Computed values

crystal  space group  system  theory  remark  result
wurtzite AlN  P63mc  P on Al's site, charge -2  r2SCAN meta-GGA  such values missed their lab check, which had only other elements  Al 2p binding energy shift relative to defect-free bulk in the initial-state approximation (single atom 4.6 Å from the defect centre) -0.84 eV
α-aluminum oxide  -  interstitial aluminum, charge state -1  r2SCAN meta-GGA  such values missed their lab check, which had only other elements  Al 2p binding energy shift relative to defect-free bulk in the initial-state approximation (single atom 2.9 Å from the defect centre) -0.25 eV; Al 2p binding energy shift relative to defect-free bulk in the initial-state approximation (single atom 3.2 Å from the defect centre) -0.34 eV